Computed values

## a-SbTeSe (atomic ratio Sb:Te:Se = 53:27:20)
r2SCAN+rVV10 results
remark: a learned potential made the glass
material density: 5.809 g/cc
modulus of elasticity: 24.378 GPa
mean coordination number (MCN): 2.737
average nearest-neighbor bond length: 2.834 Å
E_form: -0.026 eV per atom

## a-GeAsSe (atomic ratio Ge:As:Se = 24:39:37)
r2SCAN+rVV10 results
remark: a learned potential made the glass
material density: 4.61 g/cc

## a-GaSiTe (atomic ratio Ga:Si:Te = 5:11:84)
a learned potential results
mass density ρ_m: 5.243 g/cc
number density (ρ_N): 27.753 atoms/nm³
average CN: 2.558

## a-AsTe (atomic ratio As:Te = 49:51)
r2SCAN+rVV10 results
remark: a learned potential made the glass
material density: 5.36 g/cc

## a-Zn10.8In9.6Sn9.6Hf8.5O61.5
r2SCAN+rVV10 results
remark: a learned potential made the glass
material density: 7.220 g/cc
modulus of elasticity: 115.866 GPa
mean cationic coordination number ⟨CN⟩: 5.544
average nearest-neighbor bond length: 2.091 Å
E_form: -2.214 eV per atom

## a-SbTeSe (atomic ratio Sb:Te:Se = 18:76:6)
r2SCAN+rVV10 results
remark: a learned potential made the glass
material density: 5.812 g/cc
modulus of elasticity: 19.878 GPa
mean coordination number (MCN): 2.404
average nearest-neighbor bond length: 2.857 Å
E_form: 0.051 eV per atom

## amorphous Ta60Nb33Zr7 oxide
r2SCAN+rVV10 results
remark: a learned potential made the glass
material density: 6.17 g/cc

## a-GeSbSe (atomic ratio Ge:Sb:Se = 18:20:62)
r2SCAN+rVV10 results
remark: a learned potential made the glass
material density: 4.71 g/cc

## a-Zn15.2Sn9.8W6.5Si4.7O63.8
r2SCAN+rVV10 results
remark: a learned potential made the glass
material density: 5.70 g/cc

## a-Ta20.1Ti3.9Ge3.6Hf2.4O70
r2SCAN+rVV10 results
remark: a learned potential made the glass
material density: 7.01 g/cc

## amorphous Zr66Si18W16
r2SCAN meta-GGA results
remark: a learned potential made the glass
material density: 7.728 g/cc
mean coordination number (MCN): 12.137
average nearest-neighbor bond length: 3.072 Å
E_form: -0.183 eV per atom

## a-Si20.3Mg17.9Ti3.3O45N13.4
a learned potential results
mass density ρ_m: 2.827 g/cc
number density (ρ_N): 82.131 atoms/nm³
mean cationic coordination number: 4.433